| formula | space group | case | method | remark | result |
|---|---|---|---|---|---|
| AlIn₂Ga₃Sb₆ | P31m | - | optB88-vdW | doubtful: it includes the strain energy of another functional's geometry | energy of mixing from InGaSb2 and AlGaSb2 in the P3m1 structure -2.893 meV/atom |
| Hf₂S₃Se | P3m1 | Lu_Hf (next to 6 S), 1 in every 8 substituted | TPSS | doubtful: it includes the strain energy of another functional's geometry | substitution energy 0.22 eV |